Computed values

With RPBE, we obtain for Zr3Si5C8 in P3m1 (+2% uniaxial strain along [0001], other dimensions held) a hole mass (harmonic mean over directions) of 0.381 m_e. Calculations on HfVO4 in I41md with DFT-PBEsol (remark: doubtful: the average over energy may be far from the value at the Fermi level itself, and can even change the other way) yield a density of states within about 0.4 eV of the Fermi level of 0.357 states/eV per atom. Calculations on Mn2PdAg3O6 in C2/m with PBE+U yield a formation energy of -1.16 eV/atom. Calculations on In3As2Sb in P1 (+2.25% biaxial strain parallel to (010)) with HSEsol yield a theoretical band gap of 0.00 eV. With RPBE, we obtain for GePbCSn in P3m1 a mean Fermi velocity of 3.295 10⁵ m/s. With DFT-PBE, we obtain for Hg4Zn4S7Se in P3m1 (-3% uniaxial strain along [0001]) a theoretical band gap of 0.26 eV. Calculations on In4AsN3 in P-43m (under uniaxial strain of +0.75% in the [111] direction) with r2SCANh (remark: doubtful: the k-mesh, or the interpolation on it, may be too coarse) yield a theoretical smallest direct gap of 0.244 eV. Calculations on Au2AgGe in P-6m2 with DFT-PBEsol (remark: doubtful) yield a density of states within about 0.2 eV of the Fermi level of 0.443 states/eV per atom.